Computed values

hexagonal CuPd3SrB [P6/mmm], point defect v_Cu (q = 0), 36-atom cell / BEEF-vdW / density of states within about 0.4 eV of the Fermi level: 0.303 states/eV per atom
trigonal AlAuNiHf [P-3m1] / MS-PBEl / density of states within about 0.4 eV of the Fermi level: 0.439 states/eV per atom
orthorhombic ZnZr2Si [Amm2] / DFT-LDA / density of states within about 0.4 eV of the Fermi level: 0.676 states/eV per atom
tetragonal BiAuPd14 [P4/mmm], point defect Au_Pd (q = 0) (site 4 of 5), 32-atom cell / DFT (PBEsol) / density of states within about 0.4 eV of the Fermi level: 1.321 states/eV per atom